formula, case, theory, remark, result
solid Al(tmeda)H3, chain-like P21/c structure with a 4-formula-unit primitive cell, r²SCAN+rVV10//rev-vdW-DF2, the same calculation in rev-vdW-DF2 missed its lab check on differences between like compounds; melting and decomposition are ignored, decadic logarithm of the saturation pressure p_sat in Pa at 25 °C -4.1; decadic logarithm of the saturation pressure p_sat in Pa at 75 °C -1.1; decadic logarithm of the saturation pressure p_sat in Pa at 125 °C 1.1; decadic logarithm of the saturation pressure p_sat in Pa at 175 °C 2.8; temperature for a sublimation pressure of 1 Torr 426 K
solid Zr(C8H13O3)4 (C8H13O3 has SMILES CC([O-])=CC(=O)OC(C)(C)C), "crystalline molecular solid, I41/a symmetry, primitive-cell Z = 2", rev-vdW-DF2, "this method missed its lab check on differences between like compounds; melting and decomposition are ignored; this method overstates metal-organics' vapor pressures, on average over tenfold; a very soft mode may overstate the entropy and pressure; this functional's sublimation energies depend on the pseudopotentials", decadic logarithm of the saturation pressure p_sat in Pa at 25 °C -12.0; decadic logarithm of the saturation pressure p_sat in Pa at 200 °C 0.5; decadic logarithm of the saturation pressure p_sat in Pa at 250 °C 2.5; decadic logarithm of the saturation pressure p_sat in Pa at 300 °C 4.2; temperature for a sublimation pressure of 1 Torr 512 K
solid Zn4(OCH2tBu)4(Et)4, "molecular crystal, space group P42/n, 2 formula units per primitive cell", rev-vdW-DF2, "this method missed its lab check on differences between like compounds; melting and decomposition are ignored; this method overstates metal-organics' vapor pressures, on average over tenfold; a very soft mode may overstate the entropy and pressure; this functional's sublimation energies depend on the pseudopotentials", decadic logarithm of the saturation pressure p_sat in Pa at 25 °C -7.7; decadic logarithm of the saturation pressure p_sat in Pa at 175 °C 0.6; decadic logarithm of the saturation pressure p_sat in Pa at 225 °C 2.2; decadic logarithm of the saturation pressure p_sat in Pa at 275 °C 3.6; temperature for a sublimation pressure of 1 Torr 494 K
solid CCl3F3Si (SMILES FC(F)(F)[Si](Cl)(Cl)Cl), "molecular crystal, space group C2/m, 2 formula units per primitive cell", r²SCAN+rVV10//rev-vdW-DF2, the same calculation in rev-vdW-DF2 missed its lab check on differences between like compounds; melting and decomposition are ignored, decadic logarithm of the saturation pressure p_sat in Pa at -125 °C -3.2; decadic logarithm of the saturation pressure p_sat in Pa at -75 °C 1.2; decadic logarithm of the saturation pressure p_sat in Pa at -25 °C 3.7; decadic logarithm of the saturation pressure p_sat in Pa at 25 °C 5.4; temperature for a sublimation pressure of 1 Torr 214 K
solid Ga2(mmp)2(Me)4, "molecular solid in P21/c, primitive cell of 2 formula units, assumed to pack like the corresponding indium compound", rev-vdW-DF2, "this method missed its lab check on differences between like compounds; melting and decomposition are ignored; this method overstates metal-organics' vapor pressures, on average over tenfold; this functional's sublimation energies depend on the pseudopotentials", decadic logarithm of the saturation pressure p_sat in Pa at 25 °C -2.1; decadic logarithm of the saturation pressure p_sat in Pa at 50 °C -0.5; decadic logarithm of the saturation pressure p_sat in Pa at 100 °C 1.9; decadic logarithm of the saturation pressure p_sat in Pa at 150 °C 3.7; temperature for a sublimation pressure of 1 Torr 379 K
solid C4H16B2N2 (SMILES C[N+]1(C)[BH2-][N+](C)(C)[BH2-]1), "molecular crystal, space group P-1, Z = 1 in the primitive cell", PBE0-D4//rev-vdW-DF2, the same calculation in rev-vdW-DF2 missed its lab check on differences between like compounds; melting and decomposition are ignored, decadic logarithm of the saturation pressure p_sat in Pa at -25 °C 2.4; decadic logarithm of the saturation pressure p_sat in Pa at 25 °C 4.4; decadic logarithm of the saturation pressure p_sat in Pa at 75 °C 5.9; temperature for a sublimation pressure of 1 Torr 243 K
ZnCl2 in solid form, "layered crystal, P42/nmc, 2 formula units in the primitive cell", r²SCAN+rVV10//rev-vdW-DF2, the same calculation in rev-vdW-DF2 missed its lab check on differences between like compounds; melting and decomposition are ignored, decadic logarithm of the saturation pressure p_sat in Pa at 25 °C -13.3; decadic logarithm of the saturation pressure p_sat in Pa at 275 °C -1.1; decadic logarithm of the saturation pressure p_sat in Pa at 325 °C 0.1; decadic logarithm of the saturation pressure p_sat in Pa at 375 °C 1.1; temperature for a sublimation pressure of 1 Torr 709 K
solid C8H18Si2 (SMILES C[Si](C)(C)C#C[Si](C)(C)C), "crystalline molecular solid, P21/c symmetry, primitive-cell Z = 2", r²SCAN-D4//rev-vdW-DF2, the same calculation in rev-vdW-DF2 missed its lab check on differences between like compounds; melting and decomposition are ignored; a very soft mode may overstate the entropy and pressure, decadic logarithm of the saturation pressure p_sat in Pa at -25 °C 1.8; decadic logarithm of the saturation pressure p_sat in Pa at 25 °C 4.2; decadic logarithm of the saturation pressure p_sat in Pa at 75 °C 5.9; temperature for a sublimation pressure of 1 Torr 254 K
solid Ga2(C5H10N)2H4 (C5H10N has SMILES C1CC[N-]CC1), "crystalline molecular solid, P21/c symmetry, primitive-cell Z = 2", PBE0-D4//rev-vdW-DF2, "the same calculation in rev-vdW-DF2 missed its lab check on differences between like compounds; melting and decomposition are ignored; this method overstates metal-organics' vapor pressures, on average over tenfold", decadic logarithm of the saturation pressure p_sat in Pa at 25 °C -1.2; decadic logarithm of the saturation pressure p_sat in Pa at 50 °C 0.1; decadic logarithm of the saturation pressure p_sat in Pa at 100 °C 2.2; decadic logarithm of the saturation pressure p_sat in Pa at 150 °C 3.8; temperature for a sublimation pressure of 1 Torr 371 K
solid Zn(C11H22N2OPS)2 (C11H22N2OPS has SMILES CC(C)P([S-])(=NC(=O)N1CCCC1)C(C)C), "crystalline molecular solid, P-1 symmetry, primitive-cell Z = 2", rev-vdW-DF2, "this method missed its lab check on differences between like compounds; melting and decomposition are ignored; this method overstates metal-organics' vapor pressures, on average over tenfold; a very soft mode may overstate the entropy and pressure; this functional's sublimation energies depend on the pseudopotentials", decadic logarithm of the saturation pressure p_sat in Pa at 25 °C -13.3; decadic logarithm of the saturation pressure p_sat in Pa at 200 °C -0.3; decadic logarithm of the saturation pressure p_sat in Pa at 250 °C 1.8; decadic logarithm of the saturation pressure p_sat in Pa at 300 °C 3.5; temperature for a sublimation pressure of 1 Torr 533 K
solid Nb(NtBu)(NMe2)3, "molecular crystal, R-3, Z = 2 (primitive cell), ordered model of the disordered structure", PBE0-D4//rev-vdW-DF2, "the same calculation in rev-vdW-DF2 missed its lab check on differences between like compounds; melting and decomposition are ignored; this method overstates metal-organics' vapor pressures, on average over tenfold", decadic logarithm of the saturation pressure p_sat in Pa at 25 °C 2.2; decadic logarithm of the saturation pressure p_sat in Pa at 75 °C 4.2; decadic logarithm of the saturation pressure p_sat in Pa at 125 °C 5.7; temperature for a sublimation pressure of 1 Torr 297 K